compound  space group  system  theory  remark  result
a-InGaZnO₄ at a low density of 5.24 g/cm³  -  Zn atom (bonded to 4 O; 2.76 Å from the defect) at an O vacancy (charge 0; the missing O was bonded to 3 In and 1 Zn; nearest metals In at 1.5 Å, In at 2.0 Å, Zn at 2.8 Å, In at 2.8 Å and In at 3.3 Å)  HSE06 on r2SCAN geometries  such values missed their lab check; a learned potential made the glass  ⁶⁷Zn NMR quadrupolar coupling parameter C_Q 27.4 MHz
Cl_O in amorphous In-Ga-Zn-O (In:Ga:Zn = 3:1:1)  -  oxygen position formerly bound to three zinc atoms at 1.96, 2.06 and 2.14 Å and one indium atom at 2.08 Å  HISS  a learned potential made the glass; not checked against measurements; one site in one model  reaction energy for filling the oxygen vacancy with ½Cl₂ (charge state 0 → +1, Fermi level at the CBM, negative if favorable) -2.13 eV; reaction energy for filling the oxygen vacancy with ½Cl₂ (charge state +2 → +1, Fermi level at the CBM, negative if favorable) -2.50 eV
Ta2N  P-31m  F migration by the interstitial mechanism  PBEsol on rescaled r2SCAN geometries  not checked against measurements; reaching this path from the most stable site may cost more  activation energy for migration in the (001) plane neglecting zero-point energy 0.83 eV; migration energy E_m within the (001) plane including r2SCAN ZPE 0.79 eV
an isolated pair of neutral H and N atoms  -  lowest electronic state found  scalar-relativistic r2SCAN  -  energy of the HOMO with the atoms 0.6 Å apart -8.92 eV; energy of the HOMO with the atoms 0.7 Å apart -8.79 eV; energy of the HOMO with the atoms 0.8 Å apart -8.67 eV; energy of the HOMO with the atoms 0.9 Å apart -8.59 eV
non-crystalline In–Ga–Zn oxide with [In]:[Ga]:[Zn] = 1:1:2  -  O atom (bonded to 1 In and 3 Zn; 3.92 Å from the defect) at interstitial H (charge -1; as a hydroxyl; nearest metals Zn at 2.4 Å, Zn at 2.5 Å, Zn at 2.6 Å, In at 2.8 Å and Zn at 3.1 Å)  r2SCAN  such values missed their lab check; a learned potential made the glass; it may ionize in a larger cell; metals trap two of the electrons, and in HSE06 such forms are almost never as stable as charge +1; the sign means little, as η is near 1  ¹⁷O quadrupole coupling constant (C_Q) 2.73 MHz; asymmetry parameter η of the electric field gradient tensor 0.94
clean (110) facet of Mo  -  reaction MoCl5 → MoCl4* + Cl* at a full inhibitor layer of 1,2,4-triazole (bound by triazole → C2H3N3*; 2.6 per nm²), less one molecule per cell,, simulation cell cross-section 1.54 nm²  rev-vdW-DF2//r2SCAN+rVV10  not checked against measurements  adsorbed-product state energy with respect to the isolated reactants -6.77 eV
Pca2_1 ZrO₂:Ta with 12.5% Ta and 3.12% charge-compensating vacancies, both on the cation sublattice  -  zero pressure, one Zr₂₇Ta₄O₆₄ SQS  r2SCAN  -  orientationally averaged static dielectric constant, clamped cell 27.8; static dielectric constant for E ∥ a (long axis), clamped cell 22.8; low-frequency dielectric constant along [010], clamped cell 29.6; static dielectric constant along the polar c axis at fixed strain 30.9
monoclinic HfO₂  -  Sn substitutional on Hf, defects of charge -2 at 1×10²⁰ cm⁻³, 300 K, single-mode relaxation time approximation, no scattering by free electrons or holes  r2SCAN + T-matrix and Boltzmann transport  this method missed its lab check on dopants that give free carriers; the defect's scattering is probably a little low; the host's anharmonic force constants fit less well than usual  frequency below which phonons carry 50% of the heat 2.2 THz; phonon mean free path at 50% cumulative thermal conductivity 37 nm
α-cristobalite SiO₂(101) with 4.9 single Si-OH groups per nm²  -  reaction O-Mo(NMe2)3* → O-MoH(NMe2)2* + MeN=CH2 (β-hydride elimination; following O-H* + Mo(NMe2)4 → O-Mo(NMe2)3* + HNMe2; the grafted Mo is bonded to one O of the surface), periodic surface cell, 1.63 nm²  rev-vdW-DF2//r2SCAN+rVV10  not checked against measurements  E_rxn, adsorbed final state, no desorption 0.46 eV
a-MoO₃ with 4.1 OH/nm² (Mo native oxide model)  -  reaction Hf(NMe2)4 → Hf(NMe2)3* + NMe2* (Hf(NMe2)4 = tetrakis(dimethylamido)hafnium) at a full inhibitor layer of ethanol (bound by EtOH + OH* → C2H5O* + H2O; 3.4 per nm²), less one molecule per cell,, 1.46 nm² supercell, gas pressure 10 Pa  transition-state theory on optB88-vdW//r2SCAN+rVV10  not checked against measurements; a structure isn't fully relaxed; from a constrained structure, not a true saddle; one patch of a glass that a learned potential made; with estimated vibrations  log10 of the rate constant from the adsorbed state in s⁻¹ at 250 °C 6.8
conversion of adsorbed N(CH₃)₂ and adsorbed oxygen into adsorbed CH₃NCH₂ and adsorbed OH on Cu(111)  -  -  harmonic transition-state theory on rev-vdW-DF2  this method missed its lab check on barriers  log10 of the forward rate constant in site⁻¹ s⁻¹ at 200 °C and unit coverages 6.5; log10 of the forward rate constant in site⁻¹ s⁻¹ at 300 °C and unit coverages 7.7; log10 of the forward rate constant in site⁻¹ s⁻¹ at 400 °C and unit coverages 8.6; common logarithm of the rate constant of the back reaction in s⁻¹ per site, at 300 °C and unit coverages 2.9
an isolated pair of neutral Si and Cd atoms  -  lowest electronic state found  scalar-relativistic r2SCAN  -  energy of the HOMO with the atoms 1.8 Å apart -5.28 eV; energy of the HOMO with the atoms 2 Å apart -5.07 eV; energy of the HOMO with the atoms 2.2 Å apart -4.88 eV; energy of the HOMO with the atoms 2.4 Å apart -4.74 eV
gas-phase reaction Cu(nacnac)(NCMe) → Cu(nacnac) + MeCN  -  NCMe: acetonitrile, nacnac: N,N'-dimethyl-2,4-pentanediiminato  r2SCAN-D4//PBE0-D3(BJ)  this method missed its lab check  bond dissociation energy at 298 K (as an enthalpy) 108.2 kJ/mol
polar orthorhombic (Pca21) Hf0.5Zr0.5O2 with Y on 6.25% of the cation sites, compensating vacancies on 1.56% of the O sites and uncompensated vacancies on 3.12% of the O sites  -  stress-free, one quasi-random Hf15Zr15Y2O61 cell  r2SCAN  not checked against measurements  Hill bulk modulus, B_H 200 GPa; Hill shear modulus, G_H 97 GPa
amorphous Si₃N₄, surface groups: 4.3 NH₂/nm² + 4.3 NH/nm²  -  reaction [C2H3O2]* + HfCpCl3 → Cl* + [C2H3O2]Hf(C5H5)Cl2 (HfCpCl3 = trichloro(cyclopentadienyl)hafnium) at a full inhibitor layer of acetic acid (bound by AcOH + NH2* → C2H3O2* + NH3; 4.3 per nm²), simulation cell cross-section 1.16 nm²  ωB97M-V//r2SCAN+rVV10  not checked against measurements; from a constrained structure, not a true saddle; its edge-sharing tetrahedra may be unusually reactive; one patch of a glass that a learned potential made; the slab has a lower form; the true top may be higher  E_TS relative to the separated reactants 0.21 eV; surface reaction barrier starting from the adsorbed state 1.48 eV
Al/Rh-terminated RhAl(110) with C in a subsurface interstitial position  -  1.3 C atoms/nm², lowest-energy site within 2.15 Å below the surface  BEEF-vdW on rescaled rev-vdW-DF2 geometries  the same calculation in rev-vdW-DF2 missed its lab check on pure metals  C absorption energy relative to CH₄(g) − 2 H₂(g) (negative if exothermic) 4.04 eV; E_rel with respect to C_ads 0.84 eV
diamond cubic Si  -  complex of a substitutional Ge dopant and an interstitial H atom, charge 0, spin 1/2, about C3v symmetry, nucleus: Si with 4 Si at 2.36 Å, 4.46 Å from the atom with the most spin, mean of 3 alike  r2SCAN on HSE06 geometries  this charge is never the stable one; probably depends on the cell's size  Voronoi spin population of the atom 0.004 electrons
reaction Ru(cyclo[CCHCHCHCH])(Cp)* → Ru(Cp)* + cyclo[CCHCHCHCH]* on Ru(10-11)  -  -  rev-vdW-DF2  this method puts whole depositions too far uphill  reaction energy with each species adsorbed separately -0.05 eV
Co_Si at the CoSi₂(111) (Si-terminated)/TaN(0001) (WC-type, Ta-terminated) coincidence interface  -  single antisite per 0.86 nm², domain-matched 7:12 in surface cells, rotated 10.9°, residual strain of -2.2% and -2.2% in the TaN  RPBE  not checked against measurements; an idealized interface, with no sites tried inside the TaN; the antisite atom relaxes over 1 Å off that site  solute binding energy at the most stable site relative to a substitutional site in bulk CoSi₂, negative if bound -0.63 eV
the gas-phase dissociation (CF3)2C=CH2 → CF3C(CF2)CH2 + F  -  parent molecule: hexafluoroisobutene  r2SCAN-D4//ωB97X-D3(BJ)  not checked against measurements  bond dissociation energy at 0 K 4.61 eV
non-crystalline In–Ga–Zn oxide with [In]:[Ga]:[Zn] = 10:1:1  -  O atom (bonded to 3 In and 1 Ga; 3.52 Å from the defect) at interstitial H (charge -1; as H on metal; nearest metals In at 1.8 Å, In at 2.1 Å, In at 2.8 Å, In at 2.8 Å and In at 2.8 Å)  LAK on r2SCAN geometries  such values missed their lab check; a learned potential made the glass; usually not the lowest form at this charge  ¹⁷O quadrupole coupling constant (C_Q) -2.70 MHz
CO₂ on Hf/N-terminated HfN(100)  -  -  r2SCAN+rVV10//rev-vdW-DF2  the same calculation in rev-vdW-DF2 missed its lab check on binding energies; the program warned about an electronic state  harmonic Gibbs free energy of adsorption at 10 Pa and 200 °C -0.99 eV; harmonic Gibbs free energy of adsorption at 10 Pa and 300 °C -0.75 eV; harmonic Gibbs free energy of adsorption at 10 Pa and 400 °C -0.51 eV
non-crystalline In–Ga–Zn oxide with [In]:[Ga]:[Zn] = 1:1:4  -  O atom (bonded to 2 Ga and 1 Zn at 1.85 to 2.06 Å), defect-free, melt-quenched sample 2  r2SCAN with semicore states  such values missed their lab check; a learned potential made the glass  ¹⁷O quadrupole coupling constant (C_Q) -3.64 MHz
PtAl  P2₁3, #198  freestanding 0.24-nm-thick (100)-oriented thin film, 2 atomic layers thick, both Al/Pt surface layers 0.92 Å above the subsurface Al/Pt layer as cut  r2SCAN  not checked against measurements  energy ΔE above the bulk crystalline phase (T = 0 K) 1.014 eV/atom; surface excess energy based on nominal area at 0 K 1.37 J m⁻²
the reaction Ta(CH3)3Cl2* → Ta(CH3)3Cl* + Cl* on Al-terminated Al3Ta(110)  -  -  optB88-vdW//rev-vdW-DF2  this method puts whole depositions too far uphill; an adsorbed state has a lower form, perhaps behind a barrier  reaction energy with each species adsorbed separately -1.64 eV
Al₀.₇₅Sc₀.₂₅N:Ga (16.7 cat%), layered hexagonal structure with the layers fixed flat  -  ε_xx = ε_yy = +1% referred to the wurtzite phase's (0001) plane, one SQS realization, Al₂₈Sc₁₂Ga₈N₄₈  LDA  not checked against measurements  cell length a 3.239 Å; lattice constant c 4.446 Å
bare TiN(100)  -  reaction BuSH → SH* + C4H9* (BuSH = butanethiol), 1.16 nm² cell  optB88-vdW//r2SCAN+rVV10  not checked against measurements  adsorbed-product state energy with respect to the isolated reactants -1.47 eV
ZnS  F4̄3m, #216  1/6[112̄](111) slip, glide set, ε_xx = ε_yy = +2% with z along the slip-plane normal  r2SCAN  not checked against measurements  unstable stacking fault energy γ_usf with relaxation only normal to the slip plane 693 mJ/m²; fractional slip displacement at the energy maximum, relaxed only along the plane normal 0.5; maximum restoring stress, relaxation along the plane normal only 10.26 GPa; γ-surface energy at the full slip vector, atoms relaxed only perpendicular to the slip plane 15.9 mJ/m²
reaction CuCl(PF₃)(g) + e⁻ → Cu(PF₃)⁻(g) + Cl(g)  -  -  B2GP-PLYP-D3(BJ)//ωB97X-D3(BJ)  not checked against measurements  minimum energy thermochemically required for the reaction at 0 K 3.73 eV
pair of neutral Cr and Ta atoms in vacuum  -  zero of energy at infinitely separated atoms, lowest electronic state obtained  scalar-relativistic r2SCAN  not checked against measurements; lacks spin-orbit coupling, which matters here  energy relative to the separated atoms at R = 1.6 Å 1.554 eV; energy relative to the separated atoms at R = 1.8 Å -1.260 eV; energy relative to the separated atoms at R = 2 Å -1.768 eV
the gas-phase dissociation Ni(CO)4 → Ni(CO)3 + CO  -  -  PBE0-D3(BJ)//ωB97X-D3(BJ)  not checked against measurements  bond dissociation energy at 0 K 1.14 eV
the reaction 3 MoCl4(g) + 7/2 SiH2I2(g) → Mo3Si(s) + 5/2 SiCl2(g) + 7 HCl(g) + 7 I(g)  -  -  ωB97M(2) with measured sublimation enthalpies and rev-vdW-DF2's formation energy of the solid  the same calculation in ωB97M-V missed its lab check  reaction enthalpy ΔH at T = 298 K 9.83 eV